Computed values

Compound & Space group & System & Theory & Remark & Result \\
\hline
Ti7VN8 & Fm-3m & neutral V vacancy, V-rich & r2SCAN & ends as Ti on V's site, 4.2 Å from a vacancy of Ti & ΔM$_{tot}$ -0.7 μ_B \\
Na$_{2}$YTiS$_{4}$ & P2/m & - & r2SCAN & - & yttrium 4d occupation number per atom 1.8; titanium 3d occupation number per atom 2.5; occupied Ti 3d band center relative to the valence band maximum -2.60 eV; sulfur 3p occupation number per atom 4.9; occupied S 3p band center relative to the valence band maximum -3.40 eV \\
Hf$_{2}$Ag & I4/mmm & neutral Hf vacancy defect, Hf-rich & r2SCAN & ends as Ag on Hf's site beside a vacancy of Ag & ΔM$_{tot}$ 0.0 μ_B \\
EuOsIrSi2 & I-4m2 & - & r2SCAN & - & electric field gradient V$_{zz}$ at Os 10.8 ×10²¹ V/m²; EFG asymmetry (Os) 0.00 \\
FeIr4Ga3 & P4/mmm & 193Ir Mössbauer spectrum & r2SCAN & - & quadrupole splitting (QS) at the Ir site 0.42 mm/s; electric field gradient V$_{zz}$ at Ir 2.69 ×10²¹ V/m²; EFG asymmetry (Ir) 0.36 \\
NdTa$_{7}$O$_{19}$ & P$\bar{6}$c2 & at 300 K & r2SCAN & - & % of heat-carrying phonon scattering from 4ph processes 25 \\
Rh$_{2}$MnSb & I4/mmm & - & r2SCAN & - & CIE 1976 a,b chroma 3 \\
alpha-AlF3 & R-3c & Ge on Al's site, in the growth that favours it most & r2SCAN with HSE06 band edges & - & defect formation energy E^f for a mid-gap Fermi level 0.44 eV \\
SrGa$_{2}$O$_{4}$ & P2$_{1}$/c & Cl substitutional on O, site 4e at 0.19 0.72 0.42, in the growth that favours it most & r2SCAN with HSE06 band edges & further charges may be stable & defect formation energy E^f for a mid-gap Fermi level 0.32 eV \\
Co$_{2}$Ir & Pnma & 193Ir Mössbauer spectroscopy & r2SCAN & - & quadrupole splitting (QS) at the Ir site 0.46 mm/s; electric field gradient V$_{zz}$ at Ir 2.77 ×10²¹ V/m²; EFG asymmetry (Ir) 0.70 \\
K$_{2}$IrOs$_{3}$O$_{12}$ & C2 & - & r2SCAN & - & electric field gradient V$_{zz}$ at Ir -14.1 ×10²¹ V/m²; EFG asymmetry (Ir) 0.09 \\
BaSr2Sb2 & P-3m1 & - & r2SCAN+SOC & The undoped crystal's own electrons and holes change the coefficient by 10 μV/K or more up to 10¹⁸ per cm³ at 900 K, and the second set's often at heavier doping and lower temperature too. Those values hang on the gap, and on giving electrons and holes the same relaxation time. r2SCAN usually makes a gap too narrow. HSE06 gives these bands a gap of 1.58 eV & undoped electrical conductivity over relaxation time along the a axis at 600 K 1.2e-05 ×10¹⁸ per Ω m s; intrinsic c-axis conductivity normalised by the relaxation time τ at 600 K 1.9e-05 ×10¹⁸ per Ω m s \\
CoCr$_{4}$Te$_{8}$ & P$\bar{3}$m1 & - & r2SCAN+SOC & - & m$_{orb}$(Co) for M ∥ c 0.019 μ_B; Co orbital moment for magnetization along the a axis 0.018 μ_B \\
CsHgScI$_{6}$ & C2 & - & r2SCAN+rVV10 & - & magnitude of the Hg quadrupole coupling constant 258 MHz; highest pure quadrupole resonance frequency of mercury 132 MHz \\
SrMg$_{3}$TiN$_{4}$ & I4$_{1}$/a & Nb substitutional on Ti, in the growth that favours it most & r2SCAN with HSE06 band edges & - & defect formation energy E^f for a mid-gap Fermi level -0.65 eV \\
Pt$_{3}$Sn contact on InGaP$_{2}$(001) & - & - & r2SCAN with HSE06 band edges & this method failed its lab check & n-type barrier height 0.95 eV; p-type barrier height 0.78 eV \\
Ce$_{4}$PuO$_{10}$ & I4/mmm & - & r2SCAN & - & magnetization M 0.3 μB per atom \\
C5H5CuIN3O & C2/c & - & r2SCAN+rVV10 shifted to the HSE06 gap & - & E$_{onset}$ (direct absorption, α = 10/μm) 2.92 eV \\
P4/nmm BiOF(001) on a P2$_{1}$/m Zn$_{3}$Mo$_{2}$O$_{9}$(001) substrate & - & - & r2SCAN+rVV10 with HSE06 band edges & this method missed its lab check & CBO (film − the substrate) -0.97 eV \\
NaSrRhH$_{6}$ & F$\bar{4}$3m & at 300 K & r2SCAN & - & C$_{v}$-weighted anharmonic phonon linewidth as % of frequency 1.9 \\
ScIrGe & P4/nmm & 193Ir Mössbauer spectrum & r2SCAN & - & quadrupole splitting (QS) at the Ir site -0.27 mm/s; electric field gradient V$_{zz}$ at Ir -1.75 ×10²¹ V/m²; EFG asymmetry (Ir) 0.00 \\
La$_{5}$Ir$_{3}$Ga$_{2}$ & I2$_{1}$3 & - & r2SCAN & - & electric field gradient V$_{zz}$ at Ir 40.8 ×10²¹ V/m²; EFG asymmetry (Ir) 0.64; magnitude of the Ir quadrupole coupling constant 805 MHz; highest pure quadrupole resonance frequency of iridium 430 MHz \\
FeCoB & Pmma & - & r2SCAN+SOC & - & magneto-crystalline anisotropy energy density K$_{MCA}$ 0.12 MJ/m³; magneto-crystalline anisotropy energy E$_{MCA}$ 0.011 meV per magnetic atom; anisotropy field B$_{a}$ 0.18 T; magnetic hardness parameter 0.23; upper limit of the energy product 222 kJ/m³ \\
Ba$_{5}$GaSi$_{2}$ & I4/mcm & - & r2SCAN & - & C$_{12}$ 16.8 GPa; C$_{44}$ 8.4 GPa \\
SrPt2Au4 & I4/mmm & 197Au Mössbauer spectrum & r2SCAN & - & quadrupole splitting (QS) at the Au site 2.75 mm/s; electric field gradient V$_{zz}$ at Au 23.2 ×10²¹ V/m²; EFG asymmetry (Au) 0.87 \\
HfSiSe & P4/nmm & electrons & HSE06+SOC & - & Seebeck coefficient α for a doping density of 1e+18/cm³ at 900 K -2 μV K⁻¹; Seebeck coefficient α for a doping density of 1e+19/cm³ at 900 K -2 μV K⁻¹; Seebeck coefficient α for a doping density of 1e+21/cm³ at 900 K -4 μV K⁻¹ \\
MnCo4Ga5 & P4/mmm & - & r2SCAN+SOC & - & magneto-crystalline anisotropy energy density K$_{MCA}$ -0.16 MJ/m³; magneto-crystalline anisotropy energy E$_{MCA}$ -0.024 meV per magnetic atom \\
MgSnN$_{2}$ & Pna2$_{1}$ & Co substitutional on Sn & r2SCAN with HSE06 band edges & - & (2+/+) charge transition level above the VBM 0.17 eV; (0/−) charge transition level below the CBM 0.43 eV \\
Hf$_{2}$TiPt & P4/mmm & - & r2SCAN & - & electric field gradient V$_{zz}$ at Pt -31.9 ×10²¹ V/m²; EFG asymmetry (Pt) 0.00 \\
WRh$_{3}$Pt & P$\bar{1}$ & - & r2SCAN & - & electric field gradient V$_{zz}$ at Pt -2.78 ×10²¹ V/m²; EFG asymmetry (Pt) 0.80 \\
glassy Sb$_{0.34}$Se$_{0.66}$ & - & - & r2SCAN with HSE06's shift & - & computed Tauc gap energy E$_{T}$ 1.466 eV; real part of the refractive index at 1550 nm 3.114 \\
RhIrPt14 & Amm2 & - & r2SCAN & - & EFG asymmetry (Rh) 0.07; electric field gradient V$_{zz}$ at Ir 2.14 ×10²¹ V/m²; EFG asymmetry (Ir) 0.44; magnitude of the Ir quadrupole coupling constant 42.2 MHz; highest pure quadrupole resonance frequency of iridium 21.8 MHz \\